First-principles data

With r2SCAN+rVV10, we obtain for the etch step (*NH)(*O)SiF2 + HF(g) → (*NH)SiF3 + *OH (HF breaking the Si-O back bond; once the site has reacted with 1 HF) on amorphous Si2N2O surface bearing 1.7 NH2 groups, 3.4 OH groups and 3.4 NH groups per square nanometer (at the Si that starts bonded to F at 1.58, F at 1.60, O at 1.62 and N at 1.68 Å, whose 1.62 Å bond breaks, 1.18 nm² cell) (remark: its edge-sharing tetrahedra may be unusually reactive; one patch of a glass that a learned potential made; one site of one small amorphous model; the surface is metastable, as it has a lower form) a product Si-F bond length (new bond) of 1.63 angstrom and a product O-H bond length (new bond) of 0.97 angstrom. Calculations on the etch step (*N)2(*NH)SiCl + HF(g) → (*N)(*NH)SiClF + *NH (HF breaking the Si-N back bond (to *N)) on β-Si3N4(0001) with 6.0 Cl and 6.0 NH per nm² (1.50 nm² cell) with r2SCAN+rVV10 yield a product Si-F bond length (new bond) of 1.60 angstrom and a product N-H bond length (new bond) of 1.02 angstrom. Calculations on the etch step (*O)2Si(OH)2 + HF(g) + NH3(g) → (*O)SiF(OH)2 + *OH + NH3(g) (HF breaking the Si-O back bond, with NH3 as the proton's relay) on a-SiO2 with 4.1 OH/nm² (at a site where one Si atom starts bonded to O at 1.60, O at 1.63, O at 1.64, O at 1.64 Å, 1.45 nm² cell) with r2SCAN+rVV10 (remark: one patch of a glass that a learned potential made; one site of one small amorphous model; the surface is metastable, as it has a lower form) yield a Si-F distance of the newly formed bond in the product of 1.60 angstrom and an O-H distance of the newly formed bond in the product of 0.96 angstrom.